InTa3O9 (C2, No. 5) by HSE -> theoretical band gap 4.51 eV
CsCr3TeO8 (C2/m) by r2SCAN+U -> theoretical band gap 1.72 eV
Sr5Cu2F12 (I4/mmm, No. 139) by r2SCAN+rVV10 -> theoretical band gap 2.23 eV
Hg2TeI2 (Cc) by HSE -> theoretical band gap 2.00 eV
CuRhF6 (R-3, No. 148) by HSE -> theoretical band gap 1.43 eV
Ta2BTe2 (P-3m1, No. 164) by r2SCAN+rVV10 -> theoretical band gap 0.00 eV
CsLi2Bi (R-3m, No. 166) by r²SCAN -> theoretical band gap 0.63 eV
Ca5Sb4 (Cmce, No. 64) by HSE -> theoretical band gap 0.29 eV
Ag2SrSnS4 (I222, No. 23) by HSE -> theoretical band gap 1.14 eV
Rb2LiGaF6 (P-3m1, No. 164) by HSE -> theoretical band gap 8.74 eV
BaAgScTe3 (Cmcm, No. 63) by HSEsol -> theoretical band gap 0.93 eV
(SeOCl2)(BrCl)2 (P1) by HSE -> theoretical band gap 3.33 eV